First-principles data

| compound | symmetry | case | functional | remark | result |
|---|---|---|---|---|---|
| Ti-doped zinc-blende Al<sub>0.67</sub>Sc<sub>0.33</sub>N (18.8% of cation sites) with 6.25% compensating cation vacancies | - | stress-free, one quasi-random Al20Sc16Ti9N48 cell | DFT-LDA | not checked against measurements | a lattice parameter 4.528 angstrom |
| Co(0001) under 1.5% of biaxial compression | - | - | RPBE | - | E<sub>vac</sub> − E<sub>F</sub> 4.82 eV |
| O interstitial in amorphous In-Ga-O (In:Ga = 3:1) | - | at a site where it rests at charge 0 as a peroxide ion, with O bonded to Ga at 1.96 Å, In at 2.20 Å, and O bonded to Ga at 1.88 Å, In at 2.56 Å | r2SCAN meta-GGA | a learned potential made the glass; not checked against measurements, and a related check on crystals missed; a single hole may be bound too weakly; one site in one model | effective two-electron correlation energy (U_eff) -0.34 eV |
| hafnium boride HfB<sub>2</sub> | P6/mmm | substitutional Ru impurity at the Hf site (Ru<sub>Hf</sub>) | optB86b-vdW on r2SCAN geometries | not checked against measurements; may not be converged with the cell's size | Ru impurity formation energy, referenced to bulk Ru and bulk Hf 4.47 eV |
| bare Cu(111) | - | reaction [C6H3N3]H* + RuO4 → [C6H3N3]ORuO2(OH)* at a full inhibitor layer of benzotriazole (bound by benzotriazole → C6H4N3* + ½ H2; 4.7 per nm²), 1.48 nm² cell | optB88-vdW//r2SCAN+rVV10 | not checked against measurements; from a constrained structure, not a true saddle | transition-state energy relative to the separated reactants 0.12 eV |
| F⁻ attack on SiH<sub>3</sub>–OSiH<sub>3</sub> (molecular model of hydrogen silsesquioxane) in water with cleavage of the Si–O bond | - | 3 further explicit waters, etchant at 1 mol/L, associative path | r2SCAN-D4/SMD//B3LYP-D4 | this method missed its lab check | relative Gibbs energy of the pre-reactive complex (25 °C, separated reactants as zero) 37.1 kJ/mol; ΔG(INT) vs. separated reactants (adduct, 25 °C) 21.7 kJ/mol; G(product complex) − G(separated reactants) at 25 °C 37.7 kJ/mol |
| in-plane Te divacancy in free-standing monolayer 2H-MoTe<sub>2</sub> | - | - | rev-vdW-DF2 | not checked against measurements | binding energy (neutral pair from neutral constituents, positive means attraction) 0.18 eV |
| gaseous MoO2(Me-amd)2 | - | name: bis(N,N'-dimethylacetamidinato)dioxomolybdenum | B2GP-PLYP-D3(BJ)//ωB97X-D3(BJ) | not checked against measurements | ionisation energy (vertical) 7.77 eV; AIE 7.41 eV; electron affinity (adiabatic, anion rearranged) 0.59 eV; vertical electron detachment energy of the rearranged anion 1.28 eV |
| anatase TiO2 with 1 Gd for Ti and 1 interstitial H in 8 formula units | - | lowest arrangement found, stress-free, space group P1, the ideal anatase cell's axes a ≤ b, single domain at 0 K and fixed strain | DFT-LDA | the same calculation in r2SCAN+rVV10 missed its lab check; the cell is polar, so this may be a frozen ferroelectric's response | lowest principal static dielectric constant 23.0; middle eigenvalue of the static dielectric tensor 32.4; largest principal zero-frequency dielectric constant 40.0 |
| Zn and Hf co-doped wurtzite AlN (8.33% and 8.33% of cation sites, respectively) | - | (0001) film at +1% biaxial strain, one quasi-random Al40Zn4Hf4N48 cell | DFT-LDA | not checked against measurements | a lattice parameter 3.175 angstrom; lattice constant c 4.930 angstrom |
| SnS-type monolayer SnS | - | at -2% strain along the zigzag axis with the other axis held, uniform polarization reversal at fixed lattice, at the transition state | r2SCAN+rVV10 | not checked against measurements | minimum Sn–S distance for 5-fold coordinated Sn 2.54 angstrom; max. Sn-S distance (Sn CN = 5) 3.19 angstrom |
| Al(iBu)3 adsorbed on α-cristobalite SiO2(101) with 4.9 single silanols per nm² | - | coverage 0.61 per nm², intact | r2SCAN+rVV10 | - | closest bonding distance of adsorbate Al to surface O 1.97 angstrom; largest-magnitude change in Al-C bond length on adsorption (signed) 0.038 angstrom |
| a-InGaZnO (In:Ga:Zn = 10:1:1) | - | In atom (bonded to 4 O; 3.11 Å from the defect) at an O vacancy (charge +2; the missing O was bonded to 3 In; nearest metals In at 2.3 Å, In at 2.3 Å, In at 2.5 Å, In at 3.1 Å and In at 3.2 Å) | r2SCAN meta-GGA | such values missed their lab check, which had only other elements; a learned potential made the glass | ¹¹⁵In C_Q 171 MHz; asymmetry η<sub>Q</sub> of the quadrupole coupling tensor 0.67 |
| gaseous Mo(CO)(CNMe)⁻ | - | doublet, anion of: carbonyl(methyl isocyanide)molybdenum | r2SCAN-D4//ωB97X-D3(BJ) | - | E<sub>elec</sub>(S = 3/2) − E<sub>elec</sub>(S = 1/2) 0.37 eV |
| hydroxylated monoclinic HfO<sub>2</sub> (001) facet with 7.6 μ-OH groups per nm² | - | Cl atom (in Cl4Ta; bonded to Ta; accepting an H bond from O) of the adsorbed product of the step O-H* + TaCl5 → O-TaCl4* + HCl, coverage 0.95 per nm² | r2SCAN ΔSCF on r2SCAN+rVV10 geometries | its lab check passed, but had no case like this; the product may have lower forms | Cl 2p3/2 XPS binding energy referred to the vacuum level of the surface before adsorption and calibrated to a single measured peak 203.21 eV |
| gaseous AuCl2 | - | name: gold dichloride | ωB97M-V//ωB97X-D3(BJ) | a ground state's spin is unsure | positive-ion energy change on relaxing from the neutral's geometry 0.00 eV |
| β-Si3N4(0001) with 6.0 F and 6.0 NH per nm², after adsorbing 2.7 HF per nm² | - | 1.50 nm² cell | r2SCAN+rVV10 | a rebuilt layer, which a real surface needn't reach; from a provisional projection | mean ICOHP per F-Si bond, added F with 1 Si neighbors -8.46 eV; mean fluorine–silicon bond order (ICOBI) for added fluorine bound to 1 Si 0.62 |
| the gas-phase silylation MoOCl3 + SiH4 → MoO(SiH3)Cl2 + HCl | - | - | ωB97M-V//ωB97X-D3(BJ) | not checked against measurements | ΔH‡(298 K) relative to separated reactants on the doublet surface 107.2 kJ/mol |
| Si<sub>2</sub>CN<sub>4</sub> | Aea2 | substitutional Gd impurity at the Si site (Gd<sub>Si</sub>) | HSE06 hybrid DFT | not checked against measurements | zero-phonon line energy E<sub>ZPL</sub> for capture of an electron by the defect with charge 0 4.94 eV; lattice reorganization energy λ (e⁻ capture, initial q = 0) 1.05 eV; avg. phonon energy (e⁻ capture at q = 0) 91 meV; classical electron capture barrier ΔE<sub>b</sub> (initial charge 0) 3.60 eV; PL band maximum ħω_max for radiative capture of a CBM electron in charge state 0 3.89 eV; luminescence band width at room temperature for capture of an electron by the defect with charge 0 0.75 eV |
| aluminum antimonide AlSb | - | substitutional Ge impurity at the Al site (Ge<sub>Al</sub>) | r2SCAN+rVV10 | this charge state isn't settled | Bader charge of the Ge atom in charge state +1 0.06 e; Bader charge of the Ge atom in charge state -1 0.07 e |
| second reaction intermediate for Si–N bond cleavage by HF in the silicon nitride cluster model Si(NH<sub>2</sub>)<sub>3</sub>-N(SiH<sub>3</sub>)<sub>2</sub> in aqueous solution | - | 3 further explicit waters, etchant at 1 mol/L, associative path; at this point: adduct | B3LYP-D4/C-PCM | - | silicon–nitrogen separation along the bond to the leaving group 1.750 angstrom; interatomic distance between Si and F in the new bond 1.651 angstrom; bond angle between the newly attached and departing groups 110 ° |
| gas-phase reaction SiCl(CH3)3 + SiH3OH → Si(CH3)3(OSiH3) + HCl | - | second reactant: a molecular model of a lone silanol, in its smallest model; surface modeled: silica | ωB97X-D3(BJ) | - | r(Si–Cl) of the reacting bond in the first reactant 2.08 angstrom; MBO(Si–Cl) for the reacting bond in the first reactant 1.09; Hirshfeld charge of Si in the first reactant 0.39 e; H–O bond length (reacting bond, second reactant) 0.96 angstrom; Mayer bond order of the reacting H-O bond in the second reactant 0.94 |
| reactant complex of the gas-phase abstraction Mo(PhEt)2 + H → Mo(cyclo[C(CHCH3)CHCHCHCHCH])(PhEt) + H2 | - | doublet; PhEt: ethylbenzene | PBE0-D3(BJ)//ωB97X-D3(BJ) | not checked against measurements | relative enthalpy ΔH at 298 K (isolated reactants taken as zero) -2.0 kJ/mol |
| an isolated pair of neutral Mg and Xe atoms | - | lowest electronic state found, spin-unrestricted | scalar-relativistic r2SCAN | - | net unpaired electron count at an internuclear distance of 3.25 Å 0.00; net unpaired electron count at an internuclear distance of 3.5 Å 0.00; net unpaired electron count at an internuclear distance of 3.75 Å 0.00; net unpaired electron count at an internuclear distance of 4 Å 0.00 |
| amorphous In-Zn oxide (In:Zn = 1:1) | - | O atom (bonded to 3 In at 2.08 to 2.12 Å), defect-free, quenched sample 1 | LAK on r2SCAN geometries | such values missed their lab check; a learned potential made the glass | ¹⁷O C_Q 3.87 MHz |
| Ag | Fm-3m | S_Ag at the ISF on the (111) plane | PBEsol on rescaled r2SCAN geometries (VASP) | not checked against measurements | ΔE<sub>seg</sub> (site adjacent to the fault plane, nearest position, negative = segregation favored) -0.079 eV |
| K adsorbed on free-standing single-layer 2H-MoS<sub>2</sub> | - | - | rev-vdW-DF2 | a shallow level, mostly set by the cell's size; depends on the cell's size; such values missed their lab check | (+/0) thermodynamic transition level above the valence band edge 1.38 eV; (+/0) thermodynamic transition level below the conduction band edge 0.35 eV; (+1/0) charge transition level relative to the vacuum level -4.78 eV |
| self-trapped holes (a peroxide at charge +2) in amorphous In-Zn oxide (In:Zn = 1:2) | - | on atoms within a few Å of an O site at the top of the valence band, originally bonded to Zn at 1.87 Å, Zn at 1.90 Å, Zn at 1.92 Å, Fermi level at the conduction band minimum, against the perfect film | r2SCAN meta-GGA | a learned potential made the glass; not checked against measurements, and a related check on crystals missed; one site in one model; the holes would rather be in the valence band | charged-state formation energy (q = +2) 2.14 eV |
| gas-phase reaction Ti(N(CH3)2)2Cl2 → Ti(CH3NCH2)(N(CH3)2)Cl2 + H | - | - | a collision-limit estimate on CCSD(T)//PBE0-D3(BJ) with Lindemann falloff | not checked against measurements | log k upper limit (base 10, k in s⁻¹) at 300 °C and 100 Pa N<sub>2</sub> -14.6 |
| Mg and Ta co-doped wurtzite AlN (16.7% and 8.33% of cation sites, respectively) | - | stress-free, one quasi-random Al36Mg8Ta4N48 cell, single domain | r2SCAN+rVV10 | not checked against measurements | elastic constant C<sub>11</sub> 340 GPa; elastic constant C<sub>12</sub> 134 GPa; elastic constant C<sub>13</sub> 113 GPa; elastic constant C<sub>33</sub> 285 GPa; elastic constant C<sub>44</sub> 104 GPa |
| YPtSn | Pnma | r2SCAN structure, axes b < a < c | HSE06 + Boltzmann transport with a constant relaxation time | the same calculation in r2SCAN missed its lab check on Hall coefficients for a constant mean free path; a component's sign depends on the scattering that is assumed; so anisotropic that a polycrystal's value can lie far from the mean | ordinary R<sub>H</sub> (B ∥ a, B → 0, 295 K) 8.49 ×10⁻¹⁰ m³/C; initial slope dρ_H/dB of the ordinary Hall resistivity for B ∥ b at 295 K (negative if electron-like) 0.470 ×10⁻¹⁰ m³/C; ordinary weak-field Hall coefficient at 295 K with the field along the c axis (negative for electron-like carriers) 4.60 ×10⁻¹⁰ m³/C; ordinary R<sub>H</sub> at 295 K (low-field limit, directional average, negative if electron-like) 4.52 ×10⁻¹⁰ m³/C |
| aqueous cleavage of the Si-F bond of Si(OSiH3)2(OH)-F (a cluster model of fluorinated SiO2) by acid hydrolysis with H3O⁺ | - | 3 further explicit waters, etchant at 1 mol/L, associative path | LC-ωPBE-D3(BJ)/SMD//B3LYP-D4 | this method missed its lab check; probably too high, as the hydronium must stay beside the bond | relative Gibbs energy of the pre-reactive complex (25 °C, separated reactants as zero) 37.5 kJ/mol; free energy of the Si–O bond-forming transition state TS1 relative to the isolated reactants at 25 °C 70.4 kJ/mol; ΔG(INT) vs. separated reactants (adduct, 25 °C) 65.3 kJ/mol; free-energy change from the separated reactants to the second transition state (Si–F bond scission accompanied by hydrogen transfer) at 25 °C 92.3 kJ/mol; G(product complex) − G(separated reactants) at 25 °C 63.9 kJ/mol |